Calculated properties

At the PW91 level, fluorine substituting for oxygen (FO) in La2O3 (lanthana) (P6/mmm, hexagonal) (on 1 of 18 sublattice sites) (remark: doubtful: it includes the strain energy of another functional's geometry) shows a substitution energy of -0.53 eV.